{"compound": "amorphous SiO2 with 4.1 OH per nm²", "system": "reaction O-H* + Ir(acac)3 → O-Ir(acac)2* + Hacac (Ir(acac)3 = tris(acetylacetonato)iridium) at a full inhibitor layer of (dimethylamino)trimethylsilane (bound by SiMe3(NMe2) + H* → SiC3H9* + C2H7N; 2.8 per nm²), less one molecule per cell,, 1.45 nm² cell, gas at 10 Pa", "method": "transition-state theory on optB88-vdW//r2SCAN+rVV10", "remark": "not checked against measurements; from a constrained structure, not a true saddle; one patch of a glass that a learned potential made; the slab has a lower form; the top may be a constrained point on the way into the layer; with estimated vibrations", "log10 of the net turnover frequency in s⁻¹ at 150 °C, neglecting competing reactions": -15.7, "log10 of the net turnover frequency in s⁻¹ at 250 °C, neglecting competing reactions": -13.6, "log10 of the net turnover frequency in s⁻¹ at 350 °C, neglecting competing reactions": -12.1}
{"compound": "amorphous Ga-Zn oxide (Ga:Zn = 2:1)", "system": "O atom (bonded to 2 Ga; 2.91 Å from the defect) at an O vacancy holding one H (charge -1; as H on metal; the missing O was bonded to 3 Ga; nearest metals Ga at 1.8 Å, Ga at 2.4 Å, Ga at 2.5 Å, Ga at 2.6 Å and Zn at 3.0 Å)", "method": "LAK on r2SCAN geometries", "remark": "such values missed their lab check; a learned potential made the glass; metals trap two of the electrons, and in HSE06 such forms are almost never as stable as charge +1", "¹⁷O QCC (C_Q) [MHz]": -4.93}
{"compound": "bare Co(0001) surface", "system": "ordered monolayer of the carboxylic acid C12H24O2 (R-COOH → RCOO* + ½ H2, R = undecyl), 5.44 molecules per nm², 2 per cell", "method": "BEEF-vdW on rev-vdW-DF2 geometries", "remark": "not checked against measurements; uncertain by about 0.2 μB", "ΔM_spin of the FM slab upon adsorption [μB per molecule]": 0.0}
{"compound": "single gallium atom substituted into the molybdenum lattice 2.1 Å beneath the (110) face", "method": "BEEF-vdW on rescaled rev-vdW-DF2 geometries", "remark": "the same calculation in rev-vdW-DF2 missed its lab check on pure metals", "substitutional impurity formation energy (μ_Ga set by gaseous GaH3 minus 3/2 H2, μ_Mo by bulk solid Mo) [eV]": -1.27, "segregation energy relative to the equivalent site 4.4 Å below the surface (negative if this site is favored) [eV]": 0.16}
{"compound": "3C-silicon carbide", "system": "Mo atom occupying a Si lattice site, in its lowest form at each charge", "method": "DD-r2SCAN", "remark": "not checked against measurements", "ΔV_rel (q = +2, E_F = E_V) [Å³]": 5.0, "relaxation volume ΔV_rel of the +2 charge state, Fermi energy at the conduction band edge [Å³]": 4.4, "change in formation energy per unit tensile biaxial strain in the (001) plane for charge state +2 with the Fermi level at the valence band maximum [meV/%]": -99, "slope of defect formation energy vs. tensile strain, uniaxial stress along [110], charge +2, Fermi level at the valence band edge [meV/%]": -52}
{"compound": "free pair of neutral phosphorus and potassium atoms", "system": "lowest electronic state found, relative to the separate atoms", "method": "scalar-relativistic MP2", "remark": "not checked against measurements", "interaction energy at a separation of 1.2 Å [eV]": 34.90, "interaction energy at a separation of 1.3 Å [eV]": 23.01, "interaction energy at a separation of 1.4 Å [eV]": 15.47, "interaction energy at a separation of 1.5 Å [eV]": 10.64, "interaction energy at a separation of 1.6 Å [eV]": 7.492, "interaction energy at a separation of 1.8 Å [eV]": 3.939}
{"compound": "the reaction CH3C(C)CH* → CH3CC* + CH* on Al/Sc-terminated Al3Sc(111)", "method": "RPBE//rev-vdW-DF2", "barrier height from the adsorbed reactant to the transition state [eV]": 1.27}
{"compound": "clean W(110) surface", "system": "reaction Ru(EtCp)2 → Ru(EtCp)* + EtCp* (Ru(EtCp)2 = bis(ethylcyclopentadienyl)ruthenium) at a full inhibitor layer of butanal (bound by butanal → C4H7O* + ½ H2; 4.0 per nm²), 1.48 nm² cell, gas at 10 Pa", "method": "transition-state theory on rev-vdW-DF2//r2SCAN+rVV10", "remark": "not checked against measurements; from a constrained structure, not a true saddle; the final products' energy is unknown; the inhibitors move aside, over an unknown barrier; with estimated vibrations", "log10 of the net turnover frequency in s⁻¹ at 150 °C, neglecting competing reactions": -61.8, "log10 of the net turnover frequency in s⁻¹ at 250 °C, neglecting competing reactions": -50.3, "log10 of the net turnover frequency in s⁻¹ at 350 °C, neglecting competing reactions": -42.5}
{"compound": "wurtzite CdSe", "space_group": "P63mc", "system": "Ge on Se's site", "method": "r2SCAN+rVV10 with HSE06 band edges", "remark": "may be too deep", "ZPL position for electron capture by a center of charge +1 [eV]": 0.92, "Franck-Condon shift d_FC for capture of an electron by a center of charge +1 [eV]": 0.37, "average vibrational quantum for electron capture by a centre of charge +1 [meV]": 14, "lower bound on the Huang–Rhys factor S for electron capture in charge state +1": 26.8, "classical activation energy for non-radiative electron capture by a centre of charge +1 [eV]": 0.20, "PL band width W(300 K) for electron capture by the +1 state [eV]": 0.33}
{"compound": "amorphous-phase Ga2O3", "system": "O atom (bonded to 3 Ga at 1.85 to 2.02 Å), defect-free, quenched sample 2", "method": "DFT (r2SCAN)", "remark": "such values missed their lab check; a learned potential made the glass", "¹⁷O QCC (C_Q) [MHz]": 5.38, "η_Q": 0.25}
{"compound": "Sb-substituted Si3Ge (P-4m2, 2.08% of Si atoms replaced, dopant density 7.5×10²⁰ cm⁻³)", "system": "ordered alloy, periodic array of neutral dopants, site beside 2 Si and 2 Ge, at the undoped r2SCAN lattice, site symmetry mm2, no spin-orbit coupling", "method": "LAK on r2SCAN geometries", "remark": "not checked against measurements; another form is close in energy, and other methods may prefer it", "zone-folding-corrected Fermi velocity ratio v_F(doped)/v_F(undoped band)": 0.99, "retained spectral weight (unfolded band, Fermi surface) [%]": 98, "Sb character of the band at the Fermi surface [%]": 5.1, "pre-doping band weight on the replaced atom at E_F [%]": 1.5}
{"compound": "Cu diffusion in bulk hcp Ru", "method": "DFT-PBEsol", "remark": "the same calculation in r2SCAN missed its lab check", "substitutional copper energy relative to the most stable copper state there [eV]": 0.00, "relative stability of the Cu_Ru–V_Ru pair (energy above the most stable Cu state there) [eV]": 2.83}
{"compound": "the aqueous equilibrium [Cd(H2O)7]²⁺ + C2H8N2 ⇌ [Cd(C2H8N2)(H2O)4]²⁺ + 3 H2O", "system": "ligand, in any protonation state: ethylenediamine", "method": "LC-ωPBE-D3(BJ)/SMD//B3LYP-D4 with no outer waters", "remark": "the same calculation in ωB97M-V/SMD missed its lab check; the method's mean absolute error on like measurements is 8.8 log units", "log K for binding at 25 °C": 15.0}
{"compound": "beta-silicon nitride", "system": "Sb atom occupying a N lattice site, on the N site with 3 Si neighbours at a mean 1.74 Å, net spin 0 μB at charge 0 and 1 μB at charge -1", "method": "DD-r2SCAN", "remark": "it has rearranged away from the named sites; one charge is never the lowest (negative U); the carrier changes its orbital on the way; such barriers missed their lab check, and real ones can be far lower", "electron capture barrier from Marcus theory (initial charge state 0) [eV]": 0.00}
{"compound": "free-standing monolayer GaTe", "method": "hybrid DFT (HSE06)", "remark": "such values missed their lab check", "E_VBM − E_vac [eV]": -5.73}
{"compound": "H-passivated In0.5Ga0.5P(001) with a 2×2 reconstruction", "system": "reaction Ga(CH3)3(g) + H* → Ga(CH3)2* + CH4(g) (exchange with a surface group; the molecule's C atom bonds to the surface group's H atom, and the rest of the molecule stays on the surface) at a surface P atom, one H on each dimer, 1.28 nm² cell", "method": "HSE06-D3(BJ)//r2SCAN+rVV10", "remark": "not checked against measurements; one random arrangement of the alloy", "E_ads before reaction (negative = bound) [eV]": -1.15, "reaction energy after desorption of the gaseous product, relative to the separated reactants [eV]": -1.21, "reaction energy from separated reactants to adsorbed products, before desorption [eV]": -1.43, "E_des of the gaseous product [eV]": 0.22}
{"compound": "gaseous ReI5", "system": "name: rhenium pentaiodide", "method": "B2GP-PLYP-D3(BJ)//ωB97X-D3(BJ)", "remark": "not checked against measurements; a ground state's spin is unsure", "IE_ad (rearranged cation structure) [eV]": 8.12}
{"compound": "atomic Cl on the Si-terminated tetragonal WSi2(112) surface", "system": "1.2 Cl atoms/nm², most stable site", "method": "rev-vdW-DF2", "Cl vibrational frequency (lowest of three modes, frozen lattice) [cm^-1]": 72, "Cl vib. freq. (fixed host, 2nd highest of 3 modes) [cm^-1]": 82, "vibrational wavenumber of Cl in the frozen host (highest of its three modes) [cm^-1]": 315}
{"compound": "silicon vacancy close to the Si(001)/Si3N4 interface", "system": "9.3 Å into the Si from interface 2, at a site bonded to 4 Si", "method": "hybrid DFT (HSE06)", "remark": "one site in one model; the defect moves or rebonds away from this site", "spin-only total magnetic moment of the supercell, charge state -1 [μ_B]": 1, "shortest distance between Si atoms on opposite sides of the vacancy, charge state -1 [angstrom]": 2.42, "max. Hirshfeld spin per atom (Si, q = -1) [μ_B]": 0.45}
{"compound": "H in an interstitial site at the Si-terminated 3C-SiC(111)/Si-terminated NiSi2(111) coincidence boundary", "system": "most stable site, one solute atom per 1.13 nm², matched at 9:13 surface cells, rotated by 13.9°, SiC strained by 2.9% and 2.9%", "method": "DFT (r2SCAN)", "remark": "an idealized interface, with no sites tried inside the SiC", "distance from the H solute to the nearest Si atom [angstrom]": 1.46, "Bader charge on the H solute atom [e]": -0.73, "V_Vor(H solute) [Å³]": 12.1}
{"compound": "gaseous Sn(allyl)⁻", "system": "triplet, rearranged, anion of: (allyl)tin", "method": "PBE0-D3(BJ)//ωB97X-D3(BJ)", "singlet–triplet electronic energy gap (E_S − E_T) [eV]": 0.28}
{"compound": "H_i defect in amorphous In-Ga-Zn oxide, cation ratio In:Ga:Zn = 1:3:2", "system": "Fermi level at the conduction band minimum, against ½H2", "method": "hybrid DFT (HSE06)", "remark": "a learned potential made the glass; not checked against measurements", "standard deviation among samples of the formation energy at the energetically most favorable site, charge +1 [eV]": 0.17, "sample-to-sample standard deviation of the defect formation energy at the lowest-energy site (q = -1, only hydride configurations counted at q = -1) [eV]": 0.13}
{"compound": "nitrogen-doped polar orthorhombic HfO2 (space group Pca2_1), N on 3.12% of anion sites, compensating V_O on 1.56% of O sites", "system": "(111) film at +2% biaxial strain, Hf32O61N2 cell, single domain, axis 1 the long one and 3 along the polarization as counted from fluorite", "method": "r2SCAN+rVV10", "remark": "not checked against measurements", "stiffness coefficient C11 [GPa]": 329, "stiffness coefficient C22 [GPa]": 390, "stiffness coefficient C33 [GPa]": 397, "stiffness coefficient C23 [GPa]": 120, "stiffness coefficient C13 [GPa]": 87, "stiffness coefficient C12 [GPa]": 116}
{"compound": "SiH3SiH2 on δ-Ni2Si(100), Ni-terminated, in the b < a < c axis setting", "method": "RPBE//rev-vdW-DF2", "remark": "the same calculation in rev-vdW-DF2 missed its lab check; a bond is so stretched that an adsorbate may be little more than its pieces", "E_form using SiH4 gas and H2 gas as references [eV]": -1.85}
{"compound": "H interstitial at the a-SiO2/a-InGaZnO4 interface, structural model 2", "system": "0.9 Å into the amorphous SiO2 from interface 2, bonded to 1 O at charge +1, bonded to 1 Zn at charge -1", "method": "hybrid DFT (HSE06)", "remark": "one site in one model; a metastable level; this method missed its lab check", "optical (vertical) transition level ε_opt(0→-1) with respect to the valence band maximum of amorphous InGaZnO4 [eV]": 3.17, "reorganization energy in the final charge state, q = 0 → -1 [eV]": 1.57, "optical (vertical) transition level ε_opt(-1→0) with respect to the valence band maximum of amorphous InGaZnO4 [eV]": 0.42, "reorganization energy in the final charge state, q = -1 → 0 [eV]": 1.18, "1D configuration coordinate offset ΔQ, charge states 0/-1 [amu^½ Å]": 4.9}
{"compound": "amorphous-phase InGaZnO4", "system": "O atom (bonded to 2 In, 1 Ga and 1 Zn; 3.55 Å from the defect) at interstitial H (charge -1; as H on metal; nearest metals Ga at 1.6 Å, Zn at 1.8 Å, Ga at 2.9 Å, In at 3.0 Å and Ga at 3.2 Å)", "method": "DFT (r2SCAN)", "remark": "not checked against measurements; a learned potential made the glass; usually not the lowest form at this charge; without the cell's charged background, about 0.2 eV higher per unit of positive charge; with the core hole its sign may differ", "initial-state O 1s binding energy relative to the average for oxygen in the defect-free film [eV]": -0.12, "initial-state oxygen 1s core-electron binding energy minus that of the same atom without the defect [eV]": -0.27}
{"compound": "monoclinic ZrO2 (P21/c) alloyed with In and Ta at 6.25% and 6.25% of the metal sites, respectively", "system": "stress-free, one quasi-random Zr28In2Ta2O64 cell", "method": "r2SCAN+rVV10", "remark": "not checked against measurements", "bulk modulus (Voigt–Reuss–Hill average) [GPa]": 166, "modulus of rigidity (Hill average) [GPa]": 90}
{"compound": "aqueous-phase ligand exchange between [As(OH)3] and C2H4O2 yielding [As(C2H3O2)(OH)2] + H2O", "system": "ligand, in any protonation state: acetate", "method": "PBE0-D3(BJ)/SMD//B3LYP-D4 with no outer waters", "remark": "not checked against measurements, and ωB97M-V/SMD's mean absolute error on binding constants is 8.1 log units", "log K value for the reaction at 25 °C": -3.1}
{"compound": "bare tetragonal W2N(001), of the β-Mo2N type", "system": "reaction SiMe3(NMe2) → C5H14NSi* + H* (by C-H scission, on the surface's metal atoms; SiMe3(NMe2) = (dimethylamino)trimethylsilane), 1.46 nm² cell", "method": "r2SCAN+rVV10", "remark": "this method missed its lab check on barriers; a structure isn't fully relaxed; the slab has a lower form", "reaction barrier from the adsorbed state [eV]": 0.46, "transition-state energy relative to the separated reactants [eV]": -1.30}
{"compound": "h-boron nitride", "system": "H–vacancy complex (H_i–Va_N), at the measured lattice, charge -1, spin 1/2, about Cs symmetry, nucleus: B with 3 N at 1.42 to 1.43 Å, 2.39 Å from the atom with the most spin", "method": "DD-PBE0 on HSE06 geometries", "¹¹B isotropic HFCC [MHz]": 5.32, "axial part b of the boron-11 hyperfine tensor (where A∥ = a + 2b) [MHz]": 3.54, "boron-11 quadrupole coupling constant (QCC) [MHz]": 3.61, "spin density integrated over the atom's Voronoi cell [electrons]": 0.051}
{"compound": "aqueous cleavage of the Si-N bond of Si(OPO(OH)2)(OH)2-NHSiH3 (a cluster model of nitride in phosphoric acid) by HF2⁻", "system": "3 further explicit waters, etchant at 1 mol/L, associative path", "method": "ωB97M-V/C-PCM//B3LYP-D4", "remark": "this method missed its lab check; ωB97M-V's Si-N barriers are far below those from measured etch rates", "Δ‡G at 25 °C (greatest increase from the reactants or any preceding local minimum) [kJ mol⁻¹]": 44.2, "log10 of the reaction rate per bond in 1/s from the Eyring equation at 25 °C with 1 M etchant": 5.1}
{"compound": "amorphous InGaZnO_x (In/Ga/Zn molar ratio 2/1/3)", "system": "Ga atom (neighbours O at 1.84, 1.86 and 1.86 Å; nearest metal Zn at 3.02 Å; 1.82 Å from the defect) with the most spin in its sphere at an O vacancy (charge +1; the missing O was bonded to 1 In, 1 Ga and 2 Zn; nearest metals Ga at 1.8 Å, Zn at 2.2 Å, Zn at 2.3 Å, In at 2.5 Å and Zn at 3.5 Å)", "method": "DFT (r2SCAN)", "remark": "a learned potential made the glass; this form is never the stable one in HSE06", "s-like net spin within the atom's PAW radius [electrons]": 0.074, "p component of the local spin magnetization in the PAW sphere [electrons]": 0.095, "d-projected spin population within the atomic PAW sphere [electrons]": 0.006}